DFT results

Compound & Space group & System & Theory & Density of states within about 0.4 eV of the Fermi level [states/eV per atom] \\
\hline
Nb6CN2 & P312 & - & r²SCAN & 0.326 \\
HfTiSn2S8 & P1 & antimony at the tin position (site 2 of 2), 1 out of 4 & optB88-vdW & 0.174 \\